First-principles data

Be3CoPt4 [P4/mmm] by r2SCAN => volumetric mass density 15.12 g cm⁻³, E_hull (compound itself excluded from the hull) 25 meV per atom, cohesive energy (E_coh) 5.48 eV atom⁻¹, DOS at E_F 0.26 per eV per atom
Al4LaSi3 [P-1] by r2SCAN => volumetric mass density 3.33 g cm⁻³, cohesive energy (E_coh) 4.23 eV atom⁻¹, DOS at E_F 0.377 per eV per atom
rubidium ferrite [Pna21] by r2SCAN+U => volumetric mass density 4.17 g cm⁻³, E_hull (compound itself excluded from the hull) 7 meV per atom
YZn2MoO6 [P1] by r2SCAN => formation energy -2.3 eV atom⁻¹
ScW2Ge [P-1] by r2SCAN => formation energy -0.4 eV atom⁻¹
CdHgMg2Te4 [R3m], (11-20) facet by r2SCAN+rVV10 => VBM depth below vacuum 5.6 eV
Nb4P3N [P63/mmc] by r2SCAN+rVV10 => mean atomic volume 15 Å3/atom
O5Ta2Zn [P-1] by r2SCAN => volumetric mass density 8.60 g cm⁻³, E_hull (compound itself excluded from the hull) 233 meV per atom, cohesive energy (E_coh) 6.42 eV atom⁻¹
MgBe2S3 [Cc] by r2SCAN => volumetric mass density 2.27 g cm⁻³, E_hull (compound itself excluded from the hull) 66 meV per atom, cohesive energy (E_coh) 4.34 eV atom⁻¹
NRe3W [P63mc] by r2SCAN => volumetric mass density 19.41 g cm⁻³, E_hull (compound itself excluded from the hull) 77 meV per atom, cohesive energy (E_coh) 7.19 eV atom⁻¹, DOS at E_F 0.57 per eV per atom
Ga2Pt [P4/n] by r2SCAN => compression modulus 122 GPa
Heusler InPd2Ti, (111) facet by r2SCAN => surface energy per unit area 1.6 J m⁻²
Cs4H2I3P [Fmm2] by HSE06 => calculated minimum direct band gap 3.19 eV
chlorine pentafluoride [I4] by r2SCAN => calculated band gap E_g 4.1 eV
GeMo9 [I41/a] by r2SCAN => mean atomic volume 15 Å3/atom
B4CoFe3Ni4 [Aem2] by r2SCAN (remark: the magnetic order is undecided) => total magnetic moment per atom 0.8 μB/atom